According to r²SCAN+D4, LaSBr (P4/nmm) has a crystallographic density Dx of 4.76 g/cm³. When LaSBr (CeSI type, orthorhombic, Pbca) is measured, the density is 4.72 g/cm³ (X-ray density).